gaseous HfCp(OMe), name: (cyclopentadienyl)(methoxo)hafnium / ωB97M-V//ωB97X-D3(BJ) (remark: not checked against measurements; spin-contaminated) / vertical ionization energy: 6.29 eV / adiabatic ionization energy: 5.97 eV / vertical electron affinity: 0.15 eV / adiabatic electron affinity: 0.20 eV / anion vertical detachment energy: 0.23 eV